Ca$_2$Hf$_7$O$_{16}$ (R$\bar{3}$, rhombohedral) | a search for hops corrected in HSE06 (with a learned potential, which alone relaxed some or all structures) | activation energy for oxygen migration in all three dimensions by the vacancy mechanism, calculated with HSE06: 2.06 eV
alpha-bismuth tetratitanate, ion: O, by: vacancy, directions: 3 | a search for hops corrected in HSE06 (with a learned potential, which alone relaxed some or all structures) (remark: here with no correction for the supercell's size) | activation energy for oxygen migration in all three dimensions by the vacancy mechanism, calculated with HSE06: 1.04 eV
ferroelectric orthorhombic hafnium(IV) oxide | a search for hops corrected in HSE06 (with a learned potential, which alone relaxed some or all structures) (remark: here with no correction for the supercell's size) | activation energy for oxygen migration in all three dimensions by the vacancy mechanism, calculated with HSE06: 0.91 eV
Ba$_2$HfO$_6$Ti (Fm$\bar{3}$m, cubic), ion: O, by: vacancy, directions: 3 | a search for hops corrected in HSE06 (with a learned potential, which alone relaxed some or all structures) (remark: here with no correction for the supercell's size) | activation energy for oxygen migration in all three dimensions by the vacancy mechanism, calculated with HSE06: 0.76 eV
orthorhombic calcium titanium trioxide (Pnma, orthorhombic) | a search for hops corrected in HSE06 (with a learned potential, which alone relaxed some or all structures) (remark: here with no correction for the supercell's size) | activation energy for oxygen migration in all three dimensions by the vacancy mechanism, calculated with HSE06: 0.34 eV
double perovskite Ba$_2$MnMoO$_6$ | HSE06 (on a learned potential's structures, which DFT didn't relax again where its forces were small, with any size correction from that potential's own relaxations, and in HSE06's lattice) (remark: here with no correction for the supercell's size) | activation energy for oxygen migration in all three dimensions by the vacancy mechanism, calculated with HSE06: 1.16 eV
La$_2$NiO$_6$Ti (P2$_1$/c, monoclinic) | a search for hops corrected in HSE06 (with a learned potential, which alone relaxed some or all structures) (remark: here with no correction for the supercell's size) | activation energy for oxygen migration in all three dimensions by the vacancy mechanism, calculated with HSE06: 0.82 eV